DFT results

Ba2Zn5Ga3 in Amm2 (spin-orbit: if heavy) was studied in isotropic Eliashberg theory in r2SCAN, where its superconducting temperature by isotropic Eliashberg theory equals 1.5 K.
ZnAl4 in I4/m (spin-orbit: if heavy) was studied in isotropic Eliashberg theory in r2SCAN, where its superconducting temperature by isotropic Eliashberg theory equals 0.7 K.
Within isotropic Eliashberg theory in r2SCAN, Ba3Nb4O12 in Im-3m is found to have a superconducting temperature by isotropic Eliashberg theory of 0.0 K.
Within isotropic Eliashberg theory in r2SCAN, antifluorite Be2B in Fm-3m (spin-orbit: if heavy) is found to have a superconducting temperature by isotropic Eliashberg theory of 9.0 K.
Within isotropic Eliashberg theory in r2SCAN, half-Heusler ScPtSn is found to have a superconducting temperature by isotropic Eliashberg theory of 0.5 K.
Within Eliashberg theory (on r2SCAN's linear response, with PBEsol's spin-orbit correction), PaTe3 in P21/m (spin-orbit: if heavy) is found to have a superconducting temperature by isotropic Eliashberg theory of 0.0 K, a superconducting temperature by anisotropic Eliashberg theory in r2SCAN, with any correction for spin-orbit coupling of 0.0 K, an electron-phonon coupling λ of 0.20, a logarithmic mean energy of the phonons that couple in r2SCAN, with any correction for spin-orbit coupling of 10.0 meV, a Sommerfeld coefficient γ in r2SCAN, with any correction for spin-orbit coupling of 10.60 mJ/(mol K²) and a product of λ and the phonons' mean square energy in r2SCAN, with any correction for spin-orbit coupling of 26 meV².
Zr3Al3C in Fd-3m was studied in isotropic Eliashberg theory in r2SCAN, where its superconducting temperature by isotropic Eliashberg theory equals 5.5 K.
Within isotropic Eliashberg theory in r2SCAN, Y4InN3 in P63/mmc (spin-orbit: if heavy) is found to have a superconducting temperature by isotropic Eliashberg theory of 0.2 K.